Computed values

r2SCAN+rVV10 gives non-polar orthorhombic HfO2 (space group Pbcn) co-doped with 3.12 cat.% Y and 3.12 cat.% Nb (stress-free, Hf30YNbO64 SQS supercell, one configuration) (remark: not checked against measurements) a smallest of the three pseudocubic lattice parameters of 4.910 Å, an intermediate axis length of the pseudocubic unit cell of 5.207 Å and a pseudocubic long-axis length of 5.715 Å.
r2SCAN+rVV10 predicts that the reaction P-O + HCl → P-Cl + H-O of one molecule with one P-O bond in amorphous phosphosilicate with a 1:8 phosphorus-to-silicon atom ratio (represented by Si32P4O74) (breaking one 1.58 Å bond picked to give a low-energy product, where the target P has 4 bonds to O and the outgoing O has 1 to P and 1 to Si, meeting at 143°) (remark: this method missed its lab check on reaction energies; the glass is a bond-switching model) has an energy of the product minus that of the free molecule plus the empty glass of -0.23 eV.
r2SCAN+rVV10 predicts that polar o-HfO2 with 6.25% of the cations replaced by La and 1.56% of the O sites left vacant as compensation (coherently strained (001) film, -2% biaxial, disorder represented by one Hf30La2O63 quasirandom cell, single ferroelectric domain, 1-axis long, 3-axis parallel to the fluorite-referenced polarization) has a clamped-ion contribution to the piezoelectric constant e33 of 0.62 C/m2, an internal-strain part of the piezoelectric stress constant e33 of -1.48 C/m2 and an unrelaxed-ion elastic constant C33 of 454 GPa.
RPBE//rev-vdW-DF2 gives the reaction Ru(CH2CHCH2)2(cod)* + O* → Ru(CH2CHCH2)(cod)* + CH2CHCH2O* on Ru(0001) (cod: 1,5-cyclooctadiene) (remark: this method puts whole depositions too far uphill) a reaction energy at infinite separation of the adsorbed species of -0.49 eV.
r2SCAN on HSE06 geometries gives a nearest-neighbor O_i–O_i pair in sapphire (Al2O3) (charge +1, spin 1/2, about C1 symmetry, nucleus: Al with 5 O at 1.77 to 2.11 Å, 2.48 Å from the atom with the most spin) an integrated spin magnetization in the atom's Voronoi volume of -0.002 electrons.
rev-vdW-DF2 gives the SiH3 adsorbate on Mo(321) (remark: this method missed its lab check) a formation energy (reference species: SiH4(g), H2(g)) of -2.44 eV.
r2SCAN meta-GGA predicts that an extra magnesium atom in amorphous hydrogenated silicon carbide (a-SiC:H) with H content of 42% (0 charge state, average over supercells) (remark: not checked against measurements; the glass is a bond-switching model) has an Em (10 Å, from lowest-energy site) of 2.45 eV.
r2SCAN ΔSCF on r2SCAN+rVV10 geometries predicts that a surface Hf atom (bonded to 6 O, and to N of the adsorbate; 1.8 Å below the adsorbate-free surface's top heavy atom; one of 2 alike) beside the adsorbed product of the step O-H* + Mo(NtBu)2(NMe2)2 → O-Mo(NtBu)2(NMe2)* + HNMe2 on hydroxylated monoclinic HfO2(-111), with 2.3 terminal OH and 2.3 bridging OH per nm² (coverage 0.76 per nm²) (remark: its lab check passed, but had no case like this; the product may have lower forms; less sure for a transition metal in a compound) has a Hf 4f7/2 binding energy shift relative to the substrate peak of 0.02 eV, a Hf 4f7/2 CLS in the initial-state approximation, relative to the substrate peak of 0.05 eV and a Hf 4f7/2 final-state shift vs. the substrate line of -0.03 eV.